Computed values

Crystal & Space group & Theory & Remark & Net moment [μB/atom] \\
\hline
Ca3WO6 & R3 & r2SCAN & - & 0.00 \\
orthorhombic dysprosium chromite & - & r2SCAN+U & 4f moments left out & 0.00 \\
Li7Si2 & R-3m & PBEsol & - & 0.00 \\
PbBiO2Cl & I4mm & r2SCAN+rVV10 & - & 0.00 \\
NbSeS & P63mc & r2SCAN+rVV10 & the magnetic order is undecided & 0.28 \\
ScCoB2 & Pnma & r2SCAN & - & 0.00 \\
calcium ytterbium indium hydride Ca2YbIn2H2 & I4/mmm & r2SCAN & - & 0.00 \\
La2O2(C4O4) & C2/m & r2SCAN+rVV10 & - & 0.00 \\